Computed values

[r2SCAN+SOC] In2GaAsBi2 (I-4m2), constrained to the In2GaAsSb2 lattice: calculated electronic band gap = 0.00 eV
[MS0] Ti2MoAlN2 (Imm2), at p = 16 GPa: volume per atom = 11.2 Å³ per atom
[r2SCAN] V2BC (Amm2): formation energy per atom = -0.62 eV/atom
[PBEsol] NaNbTe2 (P-6m2) (remark: without LO-TO splitting): highest Γ-point phonon frequency = 266 cm^-1
[LDA] Pb4SSe3 (P4/mmm): formation energy per atom = -0.54 eV/atom
[PET-MAD-S 1.6 (machine-learned potential)] MoN2 (P-6m2), -3% biaxial strain in the (0001) plane (remark: without LO-TO splitting): highest Γ-point phonon frequency = 1527 cm^-1
[RPA@r2SCAN] IrPtSi (F-43m): formation energy per atom = -0.62 eV/atom
[r2SCAN] SrGeN2 (I-42d): mh* (harmonic average over directions) = 1.021 m0